According to DFT (r2SCAN), Nb2Fe in P4/mmm has a compression modulus of 166 GPa.
At the DFT (r2SCAN) level, K₃CrMn₂P₃ in Cmme, orthorhombic shows a compression modulus of 31 GPa.
According to DFT (r2SCAN), SrNi4ZnP3 in Cmcm has a compression modulus of 129 GPa.
According to DFT (r2SCAN), Li2CuAsS4 in I-4 has a compression modulus of 45 GPa.
At the r2SCAN+rVV10 level, AuSb₂Xe₂F₁₂ in P1̄, triclinic shows a compression modulus of 17 GPa.
At the r2SCAN+rVV10 level, LuY₃Cu₄Ge₄ in P6₃mc, hexagonal shows a compression modulus of 95 GPa.
According to DFT (r2SCAN), Nb₃N in Pnma, orthorhombic has a compression modulus of 207 GPa.
According to DFT (r2SCAN), MgTiNi₂ in Fm3̄m, cubic has a compression modulus of 140 GPa.
At the r2SCAN+rVV10 level, Ba₃Mn₄Zn₄As₄Te₅ in P4̄m2, tetragonal shows a compression modulus of 50 GPa.
According to r2SCAN+rVV10, Cs₄HgP₂ in R3̄m, rhombohedral has a compression modulus of 15 GPa.
At the r2SCAN+U level, Li₂CuFeRh₄O₉ in Cm, monoclinic shows a compression modulus of 145 GPa.
At the r2SCAN+U level, Mn₃Si₂O₁₀ in Pnnm, orthorhombic shows a compression modulus of 275 GPa.